Computed values

Pd_n cluster (n = 2) on silylated α-cristobalite SiO2(101) (OSiMe3 coverage 2.4 nm⁻², OH coverage 2.4 nm⁻²) by r2SCAN+rVV10 (remark: this method missed its lab check; reactions weren't searched for, so a lower one may exist) → energy of the surface-bond-breaking configuration relative to the lowest-energy intact configuration -0.21 eV